Calculated properties

orthorhombic LiGaB2O5 (Pna21) / G0W0 with the Bethe-Salpeter equation (from r²SCAN) / theoretical optical energy gap from BSE on top of G0W0: 7.28 eV / lowest direct exciton energy (G0W0+BSE): 7.31 eV / theoretical exciton binding energy Eb accounted for in the optical band gap: 0.99 eV
triclinic TiNS4 (P-1) / r²SCAN+rVV10 / mass per unit volume: 2.41 g/cm³ / decomposition energy ΔEd (compound minus competing phases): 72 meV/atom / E_coh: 4.38 eV per atom